First-principles data

| Crystal | Case | Method | Remark | Bader charge of Hf (ground state) [e] | Bader charge of Hf (with the core hole, counting its charge) [e] |
|---|---|---|---|---|---|
| HfO2(-111) (monoclinic, clean surface) | surface Hf atom (bonded to 5 O, and to C of the adsorbate; 1.0 Å below the adsorbate-free surface's top heavy atom) beside reacted CF2 (split into CF (on Hf and O) and F (on Hf)), surface coverage 0.76 nm⁻² | r²SCAN on r²SCAN+rVV10 geometries | other products may be lower | 2.57 | 2.67 |